DFT results

SevenNet-l3i5 (machine-learned potential) run on MgLa2TlN (space group P4/mmm) (remark: without LO-TO splitting) finished: maximum zone-center phonon frequency (no LO-TO splitting) = 366 cm^-1
PBEsol run on K₂MgSiTe₄ (space group I4̄) (remark: without LO-TO splitting) finished: maximum zone-center phonon frequency (no LO-TO splitting) = 351 cm^-1